First-principles data

DFT (LDA) predicts that tetragonal Hf₂CaSrO₆ in P4/mmm, no. 123 (remark: doubtful: it includes the strain energy of another functional's geometry) has a formation energy of -3.69 eV/atom.
DFT-PBE gives monoclinic NbTaAg₂O₆ in Cm, no. 8 a formation energy of -1.93 eV/atom.